crystal	symmetry	system	theory	theoretical minimum vertical band gap [eV]
ordered Ba<sub>0.5</sub>Sr<sub>0.5</sub>LiSb	P-3m1	-	HSEsol	1.494
Hf2PtS2Se4	Cm	+2% uniaxial strain along [001], other dimensions held	GW (G0W0 from PBEsol)	1.614
α-strontium metasilicate	-	+1.2% uniaxial strain along [010]	B3PW91	6.803
PbHgSe2	P3m1	-	SCAN	0.699